Simulation summary

| formula | symmetry | method | remark | net spin moment [μB per atom] |
|---|---|---|---|---|
| KLi2TaSi4O12 | C2 | r2SCAN meta-GGA | - | 0.00 |
| Ni2GaSi3 | Pn-3m | r2SCAN meta-GGA | - | 0.00 |
| CsLa3Te4 | R-3m | r2SCAN+rVV10 | - | 0.00 |
| KNaBa3Al6O12 | R-3m | r2SCAN meta-GGA | - | 0.00 |
| LaNi5 | P6/mmm | DFT-LDA | - | 0.05 |
| Cs4NbAlAs4 | I222 | r2SCAN+rVV10 | - | 0.00 |
| Al24GeSi5O48 | P2/m | r2SCAN meta-GGA | - | 0.00 |
| MnSn3O8 | P2/c | r2SCAN+rVV10 | - | 0.00 |
| Cd4Al6O13 | I-43m | r2SCAN meta-GGA | - | 0.00 |
| Li5AgMo2Te3Se4 | P312 | r2SCAN+rVV10 | - | 0.00 |
| Zn4Se3Cl2 | P2_1 | r2SCAN+rVV10 | - | 0.00 |
| Ti3V3Ni16Si7 | Fmm2 | r2SCAN meta-GGA | - | 0.06 |
| Sr2Ga2O5 | P21/c | r2SCAN meta-GGA | - | 0.00 |
| Sr2ZrTi2O8 | P1 | r2SCAN meta-GGA | - | 0.00 |
| LiPd2O4 | I41/amd | r2SCAN meta-GGA | the magnetic order is undecided | 0.00 |
| SrMgCdP2 | Cm | GGA-PBEsol | - | 0.00 |
| TlTiS4 | P2_1/c | r2SCAN+rVV10 | - | 0.00 |
| Al2SiCN2 | Cmc2_1 | HSE06 hybrid DFT | - | 0.00 |
| Ca2BeP2 | Ibam | r2SCAN+rVV10 | - | 0.00 |
| KLi2P | Pmmn | r2SCAN meta-GGA | - | 0.00 |
| C54 TiGe2 | - | GGA-PBEsol | - | 0.00 |
| ThPtPb | F-43m | r2SCAN+rVV10 | - | 0.00 |
| Ga3RhO6 | R-3 | r2SCAN meta-GGA | - | 0.00 |
| Hf8B4O3 | R-3m | r2SCAN meta-GGA | - | 0.00 |